Within r²SCAN+rVV10, rock salt Al0.75Sc0.25N with Ca on 4.17% of the cation sites and O on 4.17% of the anion sites (stress-free, one quasi-random Al34Sc12Ca2N46O2 cell) is found to have an effective coordination number of Al of 5.8, a mean bond length of Al of 2.061 Å, an effective coordination number of Sc of 5.9, a mean bond length of Sc of 2.158 Å, an effective coordination number of Ca of 5.9 and a mean bond length of Ca of 2.227 Å.

h-BN-like bulk Al$_{0.67}$Sc$_{0.33}$N (layers kept flat) with 8.33% cation-site Hf and 8.33% anion-site C substitution (stress-free, Al$_{28}$Sc$_{16}$Hf$_4$C$_4$N$_{44}$ SQS supercell, one configuration) was studied in r²SCAN+rVV10, where its effective coordination number of Al equals 4.4, its mean bond length of Al equals 1.986 Å, its effective coordination number of Sc equals 4.8, its mean bond length of Sc equals 2.126 Å, its effective coordination number of Hf equals 4.8 and its mean bond length of Hf equals 2.112 Å.

Within r²SCAN+rVV10, Mg-Si co-doped h-BN-like Al$_{0.67}$Sc$_{0.33}$N (2.08% Mg, 2.08% Si of cation sites), constrained to be planar (stress-free, Al$_{30}$Sc$_{16}$SiMgN$_{48}$ SQS supercell, one configuration) is found to have an effective coordination number of Al of 4.6, a mean bond length of Al of 1.977 Å, an effective coordination number of Sc of 4.9, a mean bond length of Sc of 2.109 Å, an effective coordination number of Mg of 4.6 and a mean bond length of Mg of 2.111 Å.

Within r²SCAN+rVV10, AlN in the zinc blende structure with silicon occupying 8.33% of the cation sites and carbon 8.33% of the anion sites (stress-free, Al$_{44}$Si$_4$C$_4$N$_{44}$ SQS supercell, one configuration) is found to have an effective coordination number of Al of 4.0, a mean bond length of Al of 1.897 Å, an effective coordination number of Si of 4.0, a mean bond length of Si of 1.814 Å, an effective coordination number of C of 3.9 and a mean bond length of C of 1.883 Å.